First-principles data

| crystal | symmetry | case | functional | remark | energy of substitution [eV] |
|---|---|---|---|---|---|
| N7 Sc4 Y3 | R-3m | Ti at the Y position (site 1 of 2), 1 of 9 replaced | HSE06 | doubtful: it includes the strain energy of another functional's geometry | 0.15 |
| Ba1 H4 Mg1 | Cmcm | Bi at the Mg position, 1 of 8 replaced | SevenNet-l3i5 (machine-learned potential) | - | 2.32 |
| Al8 Cu1 Rh2 | C2/m | Ge at the Al position (13-fold site), 1 of 24 replaced | OFR2 | doubtful: it includes the strain energy of another functional's geometry | 0.48 |
| Co3 Fe1 Mg2 | R-3m | Ga at the Co position, 1 of 12 replaced | MACE-MPA-0 (machine-learned potential) | - | -0.71 |
| stannite Cu2CdSnTe4 | - | Zr at the Cd position, 1 of 4 replaced | HSE06 | doubtful: it includes the strain energy of another functional's geometry | 0.28 |
| eulytite-type Bi4Ge3O12 | - | Ru at the Bi position, 1 of 8 replaced | rev-vdW-DF2 | doubtful: it includes the strain energy of another functional's geometry | 3.58 |
| Ca3 Hf4 O12 Sr1 | Pm | Ba at the Ca position (site 2 of 3), 1 of 6 replaced | PBEsol | - | 0.55 |
| CaAl2O4 | P21/m | Rh substituting for Ca, 1 in 4 | PBEsol | - | 8.20 |
| C1 N4 Si2 | Pc | Mg at the Si position, 1 of 8 replaced | SCAN | doubtful: it includes the strain energy of another functional's geometry | 4.36 |
| Ru3Pt4NiAl4 | Cm | Au substituting for Pt (next to 3 Al and 5 Ru), 1 in 12 | PET-OMAD-S (machine-learned potential) | - | 0.84 |
| Al1 Sc1 Zr1 | I4mm | Ta at the Zr position, 1 of 9 replaced | r²SCAN+SOC | - | 0.67 |
| Al1 C2 V4 | Cmcm | Se at the C position, 1 of 12 replaced | MACE-MPA-0 (machine-learned potential) | - | 1.97 |
| Ru3 Ta4 W1 | I4/mmm | Zr at the Ta position, 1 of 16 replaced | r²SCAN | - | -0.45 |
| Mo2PtAl9 | R3 | Ga substituting for Al (site 3 of 5), 1 in 36 | PET-MAD-S 1.6 (machine-learned potential) | - | 0.23 |
| InAlPSb | R3m | Mg substituting for In (next to 4 Sb), 1 in 8 | MS1 | doubtful: it includes the strain energy of another functional's geometry | -0.63 |
| Cu1 Pt2 Zn1 | P4/mmm | Li at the Cu position, 1 of 8 replaced | MACE-MPA-0 (machine-learned potential) | - | -0.79 |
| Cd1 Pb1 Rb2 | Cmcm | Bi at the Pb position, 1 of 8 replaced | PET-OMat-S (machine-learned potential) | - | -0.43 |
| Ga3 La2 Rh4 Zn1 | P-4m2 | Al at the Zn position, 1 of 4 replaced | PET-OMat-S (machine-learned potential) | - | -0.76 |
| Al7 Ba2 Ge1 | P-4m2 | Si at the Al position (site 3 of 5), 1 of 28 replaced | r²SCAN+rVV10+SOC | - | -0.09 |
| Nb3GaC2 | P63/mmc | Zr substituting for Nb (3-fold site), 1 in 24 | PBEsol | - | -0.39 |
| Pt2Si | P31m | Nb substituting for Pt (4-fold site), 1 in 18 | r²SCAN | doubtful: a reported test of magnetic order or of stability may not show what is said of it | 1.37 |
| Mo1 Nb14 Rh1 | P4/mmm | W at the Nb position (site 1 of 5), 1 of 28 replaced | r²SCAN | - | -0.02 |
| NbIr | P4/mmm | Ga substituting for Nb, 1 in 16 | rev-vdW-DF2 | doubtful: it includes the strain energy of another functional's geometry | 0.40 |
| Ga1 Hf1 Rh2 | P4/mmm | Au at the Rh position, 1 of 16 replaced | vdW-DF3-opt1 | doubtful: it includes the strain energy of another functional's geometry | 1.88 |
| Al1 In3 N3 P1 | P3m1 | Ga at the In position (next to 4 N), 1 of 12 replaced | PET-OMat-S (machine-learned potential) | - | -0.76 |
| Ta4MoSSe9 | Cm | Sb substituting for Se (site 9 of 9), 1 in 27 | optB88-vdW | doubtful: it includes the strain energy of another functional's geometry | 1.94 |
| Hf1 Pt1 S8 Sn2 | P3m1 | Br at the S position (site 6 of 8), 1 of 24 replaced | HSE06 | doubtful: it includes the strain energy of another functional's geometry | 0.52 |
| Ge1 S2 Se4 Sn2 | P3m1 | Bi at the Sn position (next to 3 S and 3 Se), 1 of 8 replaced | MS1 | doubtful: it includes the strain energy of another functional's geometry | 1.33 |
| Fe3Co4Pt3Ni2 | Pm | Au substituting for Ni (13-fold site), 1 in 6 | optPBE-vdW | doubtful: it includes the strain energy of another functional's geometry | 0.60 |
| S1 Se3 Ta1 W1 | P3m1 | Sc at the W position (next to 6 Se), 1 of 6 replaced | rVV10 | - | -0.98 |
| S1 Sb1 Ti2 | R3m | As at the Sb position, 1 of 16 replaced | PBEsol | - | -0.49 |
| S3 Sc2 | Fddd | Sb at the S position (site 2 of 2), 1 of 24 replaced | r²SCAN+D3(BJ) | - | 3.95 |